DFT results

| formula | symmetry | system | theory | remark | result |
|---|---|---|---|---|---|
| the reaction NO* → N* + O* on Mo(110) | - | - | harmonic transition-state theory on rev-vdW-DF2 | this method missed its lab check on barriers; no saddle was found on the path | log10 of the forward rate coefficient in s⁻¹ at 200 °C 13.0; log10 of the forward rate coefficient in s⁻¹ at 300 °C 13.1; log10 of the forward rate coefficient in s⁻¹ at 400 °C 13.1; log10(k_rev/s⁻¹) at 300 °C, per site at unit coverages -14.5 |
| IrH(PF3)2(a) → Ir(PF3)2(a) + H(a) on IrAl(110)-Al/Ir | - | - | r²SCAN+rVV10//rev-vdW-DF2 | the same calculation in rev-vdW-DF2 missed its lab check | activation energy from the adsorbed reactant 0.03 eV |
| scandium trialuminide | Pm-3m, #221 | unsupported 4.95-nm-thick nanosheet with (111) faces, made, 21-layer slab at 300 K, current in the [10-1] direction, from site projections within atomic spheres | r2SCAN | - | relative surface-state contribution to the ballistic conductance (states with over 75% weight within 5 Å of the surface) 6 % |
| amorphous Ga-Zn-O with Ga:Zn = 1:2 | - | O atom (bonded to 2 Ga and 1 Zn; 2.23 Å from the defect) at interstitial H (charge +1; as a hydroxyl; nearest metals Zn at 2.5 Å, Zn at 2.5 Å, Zn at 2.5 Å, Zn at 2.9 Å and Ga at 2.9 Å) | HSE06 on r²SCAN geometries | such values missed their lab check; a learned potential made the glass | ¹⁷O quadrupole coupling constant (C_Q) 4.58 MHz |